DFT results

crystal  space group  theory  net magnetic moment [μB per atom]
Na3NiCr2S6  C2/m  r2SCAN  0.00